Simulation summary

1. Sc4BBr3Cl2 (P-1, no. 2): OFR2 DOS within ~0.4 eV of EF 0.393 states/eV per atom